compound, symmetry, case, functional, result
tetragonal CuLi2Sn2, I41/amd, -, DFT-r2SCAN, width of the hyperbolic range of photon energy 0.00 eV; chroma C* 14; lightness L* 65; redness a* 0.00; yellowness b* -14; least plasma energy over polarisations 4.66 eV
YHPo, P-6m2, "temperature: 300, bands: hse06, carriers: holes, doping: 19", phonons at Γ and the response to a field (r2SCAN), "static permittivity, as AMSET was given it 17.6; polar phonon's effective energy 39 meV"